solid Hf(C6H6NO)2(NMe2)2 (C6H6NO has SMILES Cc1cccc([O-])n1), molecular crystal, space group P-1, 2 formula units per primitive cell, hypothetical packing copied from the Ti analogue
functional: PBE0-D4//rev-vdW-DF2
remark: the same calculation in rev-vdW-DF2 missed its lab check on differences between like compounds
energy of sublimation in the static-lattice approximation: 116.0 kJ mol⁻¹
heat of sublimation at 298 K (approximated as static energy − 2RT): 111.0 kJ mol⁻¹
D4 dispersion contribution to the static sublimation energy: 129.5 kJ mol⁻¹

gas-phase reaction Al(N(CH3)2)F2 → AlHF2 + CH3NCH2
functional: r2SCAN-D4//PBE0-D3(BJ)
remark: the same calculation in ωB97M-V missed its lab check on main-group barriers; the saddle lies below the separated products
ΔH‡_298 (single step): 145.2 kJ mol⁻¹

amorphous Al2O3 with 7.2 OH per nm², reaction OH* + BuNH2 → C4H10N* + H2O (BuNH2 = butylamine), 1.11 nm² cell
functional: rev-vdW-DF2//r2SCAN+rVV10
remark: r2SCAN+rVV10 missed its lab check on barriers; one patch of a glass that a learned potential made; the slab has a lower form
activation energy Ea referenced to the adsorbed state: 1.64 eV
TS energy relative to separated reactants: 0.06 eV

amorphous mixed oxide of indium, gallium and zinc in the atomic proportions 2:3:1, O atom (neighbours Ga at 1.90 Å (which has 5 O), In at 2.16 Å (5 O), In at 2.17 Å (6 O); 3.92 Å from the defect) at an O vacancy (charge 0; the missing O was bonded to 1 In and 2 Ga; nearest metals Ga at 1.4 Å, Ga at 1.7 Å, In at 2.3 Å, Ga at 3.5 Å and Zn at 3.6 Å)
functional: HSE06 on r2SCAN geometries
remark: such values missed their lab check; a learned potential made the glass; the sign means little, as η is near 1
¹⁷O quadrupole coupling C_Q (eQV_zz/h): 3.16 MHz
asymmetry parameter of the nuclear quadrupole interaction: 0.99

a-InGaZnO₄ obtained at a quenching rate of 3 K ps⁻¹, O atom (bonded to 2 In, 1 Ga and 1 Zn at 1.93 to 2.27 Å), defect-free, quenched sample 5
functional: LAK on r2SCAN geometries
remark: such values missed their lab check; a learned potential made the glass
¹⁷O quadrupole coupling C_Q (eQV_zz/h): -2.02 MHz

bare Cu(111), ordered monolayer of the sulfonic acid C18H38O3S (R-SO3H → RSO3* + ½ H2, R = octadecyl), 4.55 molecules per nm², 1 per cell
functional: rev-vdW-DF2
n(gauche) for the tail bonds: 0 per cell
⟨N_bonds⟩ (molecule–surface): 3 per molecule
avg. bond length, adsorbate O to substrate Cu: 2.18 Å

W in Im3̄m, No. 229, in compression along [111], other stresses relaxed
functional: DFT-r2SCAN
remark: past the first instability in r2SCAN
volumetric strain (expansion positive) under 30% compressive strain: -11.1 %

monoclinic HfO₂ in P2₁/c, No. 14, nickel-for-hafnium substitution (Ni_Hf), charge +1, spin 1/2, about C1 symmetry, nucleus: O with 1 Ni at 1.85 Å and 2 Hf at 2.10 to 2.14 Å, 2.55 Å from the atom with the most spin
functional: DFT-HSE06
remark: a lower, rearranged state exists; the ground state is unsure
oxygen-17 hyperfine interaction tensor eigenvalue closest to zero: -0.57 MHz
¹⁷O HFC principal value Aii (second largest in magnitude): -1.54 MHz
¹⁷O HFC principal value Aii (greatest in magnitude): -23.0 MHz
core spin-polarisation contribution to A_iso(¹⁷O): 5.50 MHz

zinc-blende GaAs in F4̄3m, No. 216, vacancy–nitrogen defect pair (V_Ga–N_As), charge -2, spin 1/2, about C1 symmetry, nucleus: N with 3 Ga at 1.92 Å, part of the defect, 4.27 Å from the atom with the most spin
functional: DD-PBE0 on HSE06 geometries
¹⁴N Fermi contact hyperfine constant: 0.03 MHz
¹⁴N anisotropic hyperfine constant b (A∥ = a + 2b): 0.17 MHz
¹⁴N NQCC: -3.50 MHz
integrated spin magnetization in the atom's Voronoi volume: 0.003 electrons

MgAu2Ga in P63/mmc
functional: LAK
remark: not checked against measurements
total Fermi surface area, summed over both spins: 21.6 Å⁻²
mean Fermi velocity vF: 12.5 ×10⁵ m/s
N(EF): 0.203 states/(eV atom)

ZnO with 16.7% cation-site Mg doping in the layered-hexagonal (h-BN-type) phase, layers held planar, clamped to the wurtzite phase's (0001) plane at +2% biaxial strain, one quasi-random Zn40Mg8O48 cell
functional: DFT-r2SCAN
remark: not checked against measurements
relative energy (wurtzite film = 0): 130.2 meV per formula unit

gaseous GaCl(OH2), name: aquachlorogallium
functional: ωB97X-D3(BJ)
zero-point vibrational energy: 0.682 eV
ω_min (harmonic): 149 cm⁻¹
highest harmonic frequency: 3908 cm⁻¹

silicon (100) surface in the 2×1 reconstruction with one fluorine atom at each end of every dimer, etch step (*Si)2(*SiF)SnF + HF(g) → (*Si)(*SiF)SnF2 + *SiH (HF breaking the Sn-Si back bond; Sn in place of the reacting Si atom), 1.18 nm² cell
functional: r2SCAN+rVV10
Sn-F distance at the transition state (a bond that the reaction forms): 2.11 Å
Si-H distance at the transition state (a bond that the reaction forms): 1.80 Å
fluorine–hydrogen separation in the transition state for the bond that breaks: 1.19 Å
tin–silicon separation in the transition state for the bond that breaks: 3.04 Å
lower-bound value of the transition structure's imaginary frequency: 905 cm⁻¹

neutral Co atom interacting with a neutral Sr atom in vacuum, lowest electronic state found, relative to the separate atoms
functional: scalar-relativistic MP2
remark: not checked against measurements
pair potential V(r) at r = 0.35 Å: 4569.0 eV
pair potential V(r) at r = 0.4 Å: 3162.2 eV
pair potential V(r) at r = 0.45 Å: 2272.8 eV
pair potential V(r) at r = 0.5 Å: 1661.4 eV
pair potential V(r) at r = 0.6 Å: 932.3 eV
pair potential V(r) at r = 0.7 Å: 535.9 eV

bare Ru(0001), reaction Hf(NMe2)4 → Hf(NMe2)3* + NMe2* (Hf(NMe2)4 = tetrakis(dimethylamido)hafnium) at a full inhibitor layer of 1,3-dimethylimidazol-2-ylidene (bound by IMe → C5H7N2* + ½ H2; 3.8 per nm²), 1.57 nm² cell, gas at 10 Pa
functional: transition-state theory on rev-vdW-DF2//r2SCAN+rVV10
remark: not checked against measurements; from a constrained structure, not a true saddle; with estimated vibrations
log10 of the first-order rate constant for reaction of the adsorbed species, in s⁻¹, at 250 °C: -60.2

(101) surface of α-cristobalite SiO₂ with a single-silanol density of 4.9 nm⁻², Se atom (in C6H17HfN2Se; bonded to H and Hf; accepting an H bond from O) of the adsorbed product of the step O-Hf(NEtMe)3* + H2Se → O-Hf(NEtMe)2(SeH)* + HNEtMe (earlier: Hf(NEtMe)4 binds at O-H and loses NEtMe as HNEtMe), coverage 0.61 per nm²
functional: r2SCAN on r2SCAN+rVV10 geometries
remark: the product may have lower forms
ground-state q_Bader(Se): -0.49 e
final-state partial charge on Se from Bader analysis, including the charge of the core hole: -0.13 e
change in adsorbate Bader electron population from the ground state to the core-hole state (overestimates electron transfer): 0.14